DFT results

zirconium molybdenum oxide Zr2MoO6 (space group C2/m)
functional: DFT (PBEsol)
formation energy per atom: -2.92 eV/atom

copper silver titanium telluride CuAg3TiTe4 (space group I222)
functional: optB88-vdW
remark: doubtful: it includes the strain energy of another functional's geometry
formation energy per atom: -0.11 eV/atom